Computed values

## the transition state of the gas-phase protolysis MoO2F2 + H2O2 → MoO2(OOH)F + HF, singlet path
ωB97X-D3(BJ) results
incipient H–F bond distance: 1.17 Å
Mayer bond order of the forming H-F bond: 0.46

## transition state for the gas-phase protolysis reaction IrF6 + PH3 → Ir(PH2)F5 + HF, quartet path, step 2 of 2
ωB97X-D3(BJ) results
r(H–F) for the bond made in the reaction: 0.96 Å
Mayer bond order of the H–F bond formed in the reaction: 0.85